Crystal & Symmetry & Case & Functional & Remark & Result \\
\hline
a free-standing (110) film of 6 cation layers cut from tetragonal (P42/nmc) HfO2 & - & indexed on a 3.6 × 3.6 × 5.2 Å cell, at +3% biaxial strain, bare, held to its symmetry & HSE06 on r2SCAN+rVV10 geometries & not checked against measurements; keeps its phase only while its symmetry is held & surface energy (mean of both faces, relative to the equally strained crystal) 2.07 J/m^2; energy difference ΔE relative to the undeformed monoclinic (P21/c) bulk crystal 818.5 meV per cation; absolute vacuum-level difference between the two surfaces 0.00 eV \\
freestanding ZrO$_{2}$ membrane with (100) faces and 6 cation layers, derived from the polar oIII polymorph (Pca2_1) & - & 26 Å² surface cell with 1 O chemisorbed on each side in a peroxide configuration, polar along [001] & r2SCAN+rVV10 & not checked against measurements; it may have no barrier to the lower form; only metastable & surface energy (mean of both faces, relative to the crystal and free O2 at 0 K) 1.73 J/m^2; relative energy (references: bulk monoclinic P21/c and free O$_{2}$, 0 K) 497.5 meV per cation; energy to add oxygen from O$_{2}$ to the adsorbate-free film as peroxide, per added atom (negative if downhill) -0.061 eV; energy relative to the most stable structure found for this film 8 meV per cation; absolute vacuum-level difference between the two surfaces 0.00 eV; ionization potential change ΔI compared with the bare slab (bulk valence band top to vacuum level, both faces averaged) -0.09 eV \\
freestanding (001)-oriented rutile TiO$_{2}$ (P42/mnm) film 7 cation layers thick & - & bare surfaces & LDA on r2SCAN+rVV10 geometries & not checked against measurements & surface energy (mean of both faces) 1.82 J/m^2; absolute vacuum-level difference between the two surfaces 0.00 eV \\
free-standing (001) slab of monoclinic (P21/c) Hf$_{0.5}$Zr$_{0.5}$O$_{2}$ with 6 cation layers & - & alternating Hf and Zr planes, 2 O per surface per 27 Å² cell replaced by 2 F each & one-shot HSE06 on r2SCAN+rVV10 orbitals and geometries & not checked against measurements & surface energy (mean of both faces, relative to the crystal and free HF and H2O at 0 K) -0.97 J/m^2; excess energy over the bulk monoclinic (P21/c) polymorph and free HF and H$_{2}$O molecules at 0 K -268.3 meV per cation; relative energy of the parent bulk polymorph, referenced to bulk monoclinic P21/c 0.1 meV per cation; reaction energy relative to the bare film per O replaced by 2 F, consuming HF and releasing H$_{2}$O (negative if favorable) -2.086 eV; ionization potential change ΔI compared with the bare slab (bulk valence band top to vacuum level, both faces averaged) 1.75 eV \\
Ni$_{2}$Al$_{3}$ (10-10) & P-3m1, trigonal & outer planes as cut: Al/AlNi/AlNi/Al at depths of 0.0/1.2/2.3/3.5 Å, axes: 4.0 × 4.0 × 4.9 Å & optB88-vdW//rev-vdW-DF2 & not checked against measurements & surface energy (at mid-range chemical potentials) 1.60 J/m^2 \\
Ru & P63/mmc & (11-28) surface, unreconstructed, vicinal to (0001) & LDA on rescaled PBEsol geometries & not checked against measurements & surface energy 3.74 J/m^2 \\